Calculated properties

Calculations on CuSbS (Pnma) with hybrid DFT (HSE06) yield a theoretical band gap of 0.6 eV.